Simulation summary

At the GGA-PBEsol level, D011 Al3Ni shows a net magnetization of 0.0 μB/atom.